Simulation summary

Crystal	System	Theory	Hf-C distance (broken bond, in the product) [Å]	Hf-C Mayer bond order (broken bond, in the product)	Hf-Si distance (new bond in the product) [Å]	Hf-Si Mayer bond order (new bond in the product)	Si-C distance (new bond in the product) [Å]	Si-C Mayer bond order (new bond in the product)
the gas-phase reaction Hf(MeCp)2(CH3)2 + SiH3OSiOSiH3 → Hf(Si(CH3)(OSiH3)2)(MeCp)2(CH3)	second reactant: a molecular model of a twofold Si, which is a silylene; surface modeled: silica	ωB97X-D3(BJ)	3.88	0.00	2.70	0.84	1.88	1.17